amorphous SiO2 surface with an OH density of 4.1 nm⁻², reaction O-[C3H9Si]* + MoF6 → O-MoF5* + [C3H9Si]F at a full inhibitor layer of (dimethylamino)trimethylsilane (bound by SiMe3(NMe2) + H* → SiC3H9* + C2H7N; 2.8 per nm²), simulation cell cross-section 1.45 nm² by optB88-vdW//r2SCAN+rVV10 (remark: not checked against measurements; one patch of a glass that a learned potential made; the slab has a lower form) => energy of the transition state with respect to the separated reactants 1.35 eV, activation barrier from the adsorbed state 1.80 eV, reaction energy to the adsorbed products, relative to the separated reactants -0.58 eV, overall reaction energy, separated reactants to separated products -0.07 eV
ScPt2Si (Cmcm, No. 63), at the r2SCAN equilibrium geometry, lattice constants ordered a < c < b by HSE06 + Boltzmann transport with a constant mean free path (remark: the same calculation in r2SCAN missed its lab check; so anisotropic that a polycrystal's value can lie far from the mean) => apparent Hall density at T = 295 K based on the magnitude of the average RH 11.5 ×10²² cm⁻³, μH/λ at 295 K (mean free path λ in nm) 0.237 cm²/Vs
1H-MoSe2 monolayer, free-standing, with one top-side Se point vacancy and one Fe atom, at the top of the penetration barrier by r2SCAN+rVV10 => out-of-plane position relative to the sheet center plane -3.07 Å, q_Bader(Fe) 0.69 e, Fe magnetic moment (Hirshfeld) 2.96 Bohr magnetons, net magnetic moment (spin) 4 Bohr magnetons, nearest-neighbor Fe–Se distance 2.29 Å, deformation energy, E_def, of the 2D sheet 0.31 eV
Pt (platinum) (Fm-3m, No. 225), freestanding (111) thin film (t = 1.13 nm), 5-atomic-layer-thick film by r2SCAN on rescaled PBEsol geometries (remark: this method missed its lab check on elements' work functions) => work function 5.73 eV
macedonite (lead titanate), point defect Ru_Pb by hybrid DFT (HSE06) => minimum Ru–O interatomic distance in charge state +4 1.61 Å, off-center displacement of Ru (charge state +4) 0.78 Å, minimum Ru–O interatomic distance in charge state +1 1.93 Å, off-center displacement of Ru (charge state +1) 1.15 Å, minimum Ru–O interatomic distance in charge state 0 2.01 Å, off-center displacement of Ru (charge state 0) 1.24 Å
amorphous oxide with a metal composition of In:Ga:Zn = 10:1:1, O atom (bonded to 3 In at 2.05 to 2.18 Å), melt-quench model no. 2, without defects by LAK on r2SCAN geometries (remark: such values missed their lab check; a learned potential made the glass) => C_Q (e²qQ/h) of ¹⁷O 3.48 MHz
B at the Mo/TiN coincidence phase boundary, (110) plane of Mo against the N-terminated (111) plane of TiN, A = 0.98 nm² per solute, coincidence lattice of 14:13 surface meshes, azimuthal rotation 0.8°, TiN strained by 0.2% and -2.7% by DFT (r2SCAN) (remark: this method missed its lab check; an idealized interface, with no sites tried inside the TiN; the fracture surfaces are metastable) => solute-induced change in the work of separation per solute atom in the Rice-Wang model, solute on the Mo side after fracture (negative = embrittling) -1.14 eV, change in work of separation per area for cleavage that leaves the solute on molybdenum -0.19 J/m^2
freestanding (100)-oriented tetragonal ZrO2 (P42/nmc) thin film with a thickness of 8 cation layers, ε∥ = +1.5% (biaxial), both faces clean, (hkl) in the 3.6 × 3.6 × 5.2 Å setting by one-shot HSE06 on r2SCAN+rVV10 orbitals and geometries (remark: not checked against measurements; it may have no barrier to the lower form; only metastable) => surface energy (mean of both faces, relative to the equally strained crystal) 1.6 J/m^2, energy relative to the unstrained bulk monoclinic (P21/c) phase 591.5 meV per cation